Computed values

## scandium aluminum nitride (Sc2AlN3) [C2/m]
AM05 results
remark: doubtful: it includes the strain energy of another functional's geometry
configurational energy (Immm ordering taken as zero): -8.544 meV per atom

## Sn3SiO8 [Pmm2]
PBE+D3(BJ) results
remark: doubtful: it includes the strain energy of another functional's geometry
configurational energy (Immm ordering taken as zero): 22.57 meV per atom

## Hf3TiO8 [Pmm2]
DFT (PBE) results
remark: doubtful: it includes the strain energy of another functional's geometry
configurational energy (Immm ordering taken as zero): 3.790 meV per atom

## Sn3GeO8 [Pmm2]
MACE-MPA-0 (machine-learned potential) results
configurational energy (Immm ordering taken as zero): 6.038 meV per atom

## GeSi3O8 [Cmmm]
DFT (PBE) results
remark: doubtful: it includes the strain energy of another functional's geometry
configurational energy (Immm ordering taken as zero): -2.925 meV per atom

## SiGe3O8 [Cmmm]
SevenNet-l3i5 (machine-learned potential) results
configurational energy (Immm ordering taken as zero): -1.783 meV per atom